DFT results

According to PBEsol, Ni9Fe2Sn (Immm) has an energy relative to the composition-weighted average of Ni₃Sn and Ni₃Fe in their I4/mmm forms of 24.76 meV atom⁻¹, a Hill-averaged Poisson ratio of 0.315, a polycrystalline longitudinal sound velocity of 5.891 km/s, a transverse acoustic velocity v_T in polycrystalline form of 3.063 km/s and a Debye temperature (elastic) of 456.1 K. According to PBEsol, Ni9FeSn2 (Immm) has an energy relative to the composition-weighted average of Ni₃Sn and Ni₃Fe in their I4/mmm forms of 25.50 meV atom⁻¹, a Hill-averaged Poisson ratio of 0.336, a polycrystalline longitudinal sound velocity of 5.518 km/s, a transverse acoustic velocity v_T in polycrystalline form of 2.742 km/s and a Debye temperature (elastic) of 401.9 K.